First-principles data

## amorphous InGaZnO4 (cooled at 3 K/ps), In atom (bonded to 6 O at 2.07 to 2.29 Å), defect-free, quenched sample 3
r2SCAN meta-GGA results
remark: such values missed their lab check, which had only other elements; a learned potential made the glass
quadrupole coupling C_Q of ¹¹⁵In: 200 MHz
field-gradient asymmetry η: 0.32